Q: What does HSE06 give for Ir substituting for Ta in Ta2O5 (Cmmm) (1 in 8)?
A: The theoretical highest occupied to lowest unoccupied eigenvalue gap is 1.586 eV and the total spin moment per cell is 2 Bohr magnetons.

Task: estimate the HSE06 result for a vanadium substitutional on mercury (site 4 of 4) in Hg7STe6 (I-4m2) (1 out of 14) (remark: doubtful: the moment doesn't fit the electron count, so bands are partly filled on this k-mesh).
Answer: theoretical highest occupied to lowest unoccupied eigenvalue gap 0.000 eV, total spin moment per cell 2.75 Bohr magnetons and largest local magnetic moment (spin contribution) 2.637 Bohr magnetons

Q: What does HSE06 give for a neutral interstitial hydrogen atom in gallium aluminum arsenide GaAl6As7 (I-4m2) (28 atoms per supercell)?
A: The theoretical highest occupied to lowest unoccupied eigenvalue gap is 0.000 eV.

Q: What does GW (G0W0 from HSE06) give for a gold substitutional on silver (site 2 of 2) in Ag2LiSbSe4 (I-4) (1 out of 8)?
A: The theoretical highest occupied to lowest unoccupied eigenvalue gap is 1.058 eV.

Task: estimate the LDA result for the tin germanide Sn5Ge7 (P3m1).
Answer: theoretical highest occupied to lowest unoccupied eigenvalue gap 0.000 eV

Task: estimate the PBE0-1/3 result for a bismuth substitutional on selenium in ordered MgSe0.25Te0.75 (R3m) (1 out of 4).
Answer: theoretical highest occupied to lowest unoccupied eigenvalue gap 1.936 eV, total spin moment per cell 1 Bohr magnetons and largest local magnetic moment (spin contribution) 0.340 Bohr magnetons

Q: What does PBEsol give for a neutral tin monovacancy (site 2 of 4) in ordered Sn0.5Ge0.5Se (Cm) (48 atoms per supercell) (remark: doubtful: it relaxed to a cell whose proportions differ from the given one's by over 8%)?
A: The theoretical highest occupied to lowest unoccupied eigenvalue gap is 0.000 eV.

Task: estimate the HSE06 result for an antimony substitutional on tellurium (site 1 of 2) in lead tin telluride PbSn5Te6 (C2/m) (1 out of 18).
Answer: theoretical highest occupied to lowest unoccupied eigenvalue gap 0.000 eV

Q: What does r2SCAN give for a cobalt substitutional on molybdenum (site 2 of 2) in α-nickel(II) molybdate (1 out of 4)?
A: The theoretical highest occupied to lowest unoccupied eigenvalue gap is 0.000 eV.

Q: What does LDA give for a phosphorus substitutional on nitrogen (next to 2 Al and 4 Y) in yttrium scandium aluminum nitride Y3Sc2AlN6 (Cm) (16.7% P-doped)?
A: The theoretical highest occupied to lowest unoccupied eigenvalue gap is 0.000 eV.

Task: estimate the r2SCAN result for a neutral phosphorus monovacancy (site 1 of 6) in ordered InP0.75As0.25 (Pm) (32 atoms per supercell).
Answer: theoretical highest occupied to lowest unoccupied eigenvalue gap 0.000 eV

Task: estimate the RS-DDH result for a nickel substitutional on cobalt in gold cobalt oxide AuCoO2 (P63/mmc) (1 out of 8).
Answer: theoretical highest occupied to lowest unoccupied eigenvalue gap 0.000 eV, total spin moment per cell 1 Bohr magnetons and largest local magnetic moment (spin contribution) 1.362 Bohr magnetons

Task: estimate the PBEsol result for a neutral As interstitial in Pb4AsI5 (P-1) (30-atom cell).
Answer: theoretical highest occupied to lowest unoccupied eigenvalue gap 0.000 eV

Task: estimate the HSE12s result for stannite Cu2CdSnS4 (I-42m).
Answer: theoretical highest occupied to lowest unoccupied eigenvalue gap 1.284 eV

Task: estimate the CAM-B3LYP result for Pb substituting for Ga (site 5 of 7) in Ga7AlTe4Se4 (P3m1) (1 in 21).
Answer: theoretical highest occupied to lowest unoccupied eigenvalue gap 1.126 eV and largest local magnetic moment (spin contribution) 0.160 Bohr magnetons

Task: estimate the HSE06 result for a neutral F vacancy in MgCrF6 (P312) (24-atom cell).
Answer: theoretical highest occupied to lowest unoccupied eigenvalue gap 0.903 eV, total spin moment per cell 7 Bohr magnetons and largest local magnetic moment (spin contribution) 2.460 Bohr magnetons

Task: estimate the revM06 result for CaRuO4 (I41).
Answer: theoretical highest occupied to lowest unoccupied eigenvalue gap 4.116 eV and largest local magnetic moment (spin contribution) 1.230 Bohr magnetons

Q: What does HSE06 give for a neutral Ti vacancy in Ti2Pd2InSb (Fdd2) (24-atom cell) (remark: doubtful: the moment doesn't fit the electron count, so bands are partly filled on this k-mesh)?
A: The theoretical highest occupied to lowest unoccupied eigenvalue gap is 0.000 eV, the total spin moment per cell is 1.75 Bohr magnetons and the largest local magnetic moment (spin contribution) is 0.647 Bohr magnetons.

Q: What does rev-vdW-DF2 give for a lutetium substitutional on titanium in 1T-titanium disulphide (1 out of 9)?
A: The theoretical highest occupied to lowest unoccupied eigenvalue gap is 0.000 eV.

Q: What does HSE06 give for ordered PbSnS1.75Se0.25 (Pm)?
A: The theoretical highest occupied to lowest unoccupied eigenvalue gap is 0.124 eV.

Task: estimate the PBEsol result for a tellurium substitutional on tantalum in trirutile O6Ta2V (12.5% Te-doped) (remark: not the ground state).
Answer: theoretical highest occupied to lowest unoccupied eigenvalue gap 0.000 eV

Task: estimate the HSE06 result for In4N2PAs (P-42m).
Answer: theoretical highest occupied to lowest unoccupied eigenvalue gap 0.056 eV

Q: What does PBEsol give for a neutral H interstitial in SnGe14Si (R3m) (48-atom cell)?
A: The theoretical highest occupied to lowest unoccupied eigenvalue gap is 0.000 eV.

Q: What does optB88-vdW give for a rubidium substitutional on barium (6-fold site) in barium magnesium arsenide Ba3Mg2As4 (C2/m) (1 out of 12)?
A: The theoretical highest occupied to lowest unoccupied eigenvalue gap is 0.000 eV.